Computed values

Calculations on ZnHgBe₂Se₄ (space group Cm) with DFT-PBEsol yield a formation enthalpy of -0.54 eV per atom.
Calculations on Y₄SiSbTe₂ (space group P2/m) with DFT (r2SCAN) yield a formation enthalpy of -1.45 eV per atom.
Calculations on Nb5TaGe4 (space group P4/m) with DFT-PBEsol yield a formation enthalpy of -0.48 eV per atom.
With DFT (r2SCAN), we obtain for FeRh4Si2 (space group R-3m) (remark: doubtful: it includes the strain energy of another functional's geometry) a formation enthalpy of -0.67 eV per atom.
With MACE-MPA-0 (machine-learned potential), we obtain for BaGaAl (space group P-6m2) a formation enthalpy of -0.36 eV per atom.
Calculations on SnGe₂ZnO₄ (space group Pm) with rVV10 yield a formation enthalpy of -1.30 eV per atom.
With DFT-PBEsol, we obtain for Pt4Cu3Sn (space group I4/mmm) a formation enthalpy of -0.28 eV per atom.
Calculations on LiCsTeCl₆ (space group P312) with SevenNet-0 (machine-learned potential) yield a formation enthalpy of -1.31 eV per atom.
Calculations on ZnRh₂Mg₂ (space group P4/mbm) with DFT (r2SCAN) yield a formation enthalpy of -0.44 eV per atom.
With DFT-PBEsol, we obtain for SrYAuSe2S (space group Pm) a formation enthalpy of -1.51 eV per atom.
Calculations on ZnLi₂Cu₂Au₄ (space group C2/m) with r²SCAN+SOC yield a formation enthalpy of -0.29 eV per atom.
With optB86b-vdW, we obtain for FeTaP (space group Pnma) (remark: doubtful: it includes the strain energy of another functional's geometry) a formation enthalpy of -0.88 eV per atom.
With PET-OMat-S (machine-learned potential), we obtain for Fe₄TiZr₃H₄ (space group Fmm2) a formation enthalpy of -0.27 eV per atom.
With rVV10, we obtain for a two-dimensional structure of Sn₂VTiS₈ (space group P2/m) (1-layer slab) a formation enthalpy of -0.68 eV per atom.
Calculations on RhCa₈ (space group Fm3̄m) with DFT-PBEsol yield a formation enthalpy of -0.12 eV per atom.
With hybrid DFT (HSE06), we obtain for Ag2BiO4 (space group I41/a) (remark: doubtful: it includes the strain energy of another functional's geometry) a formation enthalpy of -0.23 eV per atom.